BaPd2Sb2 (I4/mmm): calculated and measured properties

### Lattice constant c
| source | value | notes |
|---|---|---|
| r2SCAN | 11.13 Å | calculated |
| experiment | 10.772 Å | ThCr2Si2 type |

### Lattice constant a
| source | value | notes |
|---|---|---|
| r2SCAN | 4.739 Å | calculated |
| experiment | 4.725 Å | ThCr2Si2 type |